Computed values

amorphous Ga-Zn-O with Ga:Zn = 1:2, O atom (neighbours Zn at 1.93 Å (which has 4 O), Zn at 1.97 Å (4 O), Zn at 2.02 Å (4 O), Ga at 2.07 Å (5 O)), pristine, quenched model 7, 1 eV broadening, energies calibrated against the measured ZnO peak; LAK with a full core hole on r²SCAN geometries (remark: such values missed their lab check; a learned potential made the glass); O K-edge absorption onset at a cross section of 0.25 Mb 532.13 eV; O K-edge XAS intensity-weighted average energy (IWAE, 528–548 eV) 538.65 eV; position of the 1st of 2 absorption peaks at the O K edge 534.2 eV; E_peak (O K-edge XAS, 2nd of 2 peaks) 539.0 eV